Calculated properties

[r2SCAN+rVV10] Bi2Sb2Te3Se3 [R3m]: density = 6.86 g/cm³, energy above competing phases = 2 meV/atom, cohesive energy = 2.92 eV/atom
[HSE06] Nd3CuSnSe7 [P63] (remark: 4f levels left out): computed band gap = 2.15 eV
[r2SCAN+rVV10] LaCrSb3 [Pbcm], (110) facet: surface energy = 0.85 J/m2
[HSE06] LaGeS3 [P21/c]: computed band gap = 2.86 eV